Computed values

## WFe2 (P63/mmc), (0001) slab, slab: large
RPBE results
RPBE ΔE_ads(*H): -0.69 eV

## Zr4CN3 (Pm-3m), (100) slab, slab: large
RPBE results
RPBE ΔE_ads(*H): 0.02 eV
RPBE ΔE_ads(*N): -0.23 eV
RPBE adsorption energy difference E_ads(H) − E_ads(N): 0.254 eV

## half-Heusler NbCoSb, (110) slab
RPBE results
RPBE ΔE_ads(*H): -0.52 eV
energy of adsorption of OH (GGA-RPBE): -1.217 eV
RPBE adsorption energy of H relative to that of OH: 0.70 eV

## Nb5Sb4 (I4/m), (110) slab
RPBE results
RPBE ΔE_ads(*H): 0.18 eV
energy of adsorption of OH (GGA-RPBE): -0.69 eV
RPBE adsorption energy of H relative to that of OH: 0.87 eV

## Mg2BiN (R-3m), (0001) slab
RPBE results
RPBE ΔE_ads(*H): -0.21 eV

## Ta3Nb2B6 (Cmmm), (131) slab
RPBE results
RPBE ΔE_ads(*H): -0.475 eV

## LiCu2 (Fd-3m), (111) slab
RPBE results
remark: relaxed again to a volume 8% larger than its try's
RPBE ΔE_ads(*H): -0.10 eV
energy of adsorption of OH (GGA-RPBE): -0.81 eV
RPBE adsorption energy of H relative to that of OH: 0.71 eV

## NbSn2 (Fddd), (011) slab
RPBE results
RPBE ΔE_ads(*H): -0.18 eV
energy of adsorption of OH (GGA-RPBE): -0.955 eV
RPBE adsorption energy of H relative to that of OH: 0.78 eV

## Sc4HfN4 (C2/m), (001) slab, slab: large
RPBE results
RPBE ΔE_ads(*H): -1.21 eV

## Ti3CSe (Cmcm), (010) surface
RPBE results
RPBE ΔE_ads(*H): -0.96 eV

## ordered Hf0.375Zr0.625N (R-3m), (01-12) slab
RPBE results
RPBE ΔE_ads(*H): -0.25 eV
energy of adsorption of OH (GGA-RPBE): -1.451 eV
RPBE adsorption energy of H relative to that of OH: 1.20 eV

## YNiSn (Pnma), (101) slab
RPBE results
RPBE ΔE_ads(*H): -0.74 eV

## SrLa4Pt4 (I4/m), (110) slab
RPBE results
RPBE ΔE_ads(*H): -0.27 eV
energy of adsorption of CO (GGA-RPBE): -0.624 eV
RPBE adsorption energy of H relative to that of CO: 0.36 eV

## Th3P4-type Nd3Se4, (211) slab
RPBE results
RPBE ΔE_ads(*H): -0.40 eV

## ScZr2N3 (Immm)
RPBE results
RPBE ΔE_ads(*H): 0.00 eV

## W2AlSi3 (P4mm), (001) surface
RPBE results
RPBE ΔE_ads(*H): -0.56 eV
RPBE ΔE_ads(*Cl): -1.94 eV
RPBE adsorption energy difference E_ads(H) − E_ads(Cl): 1.38 eV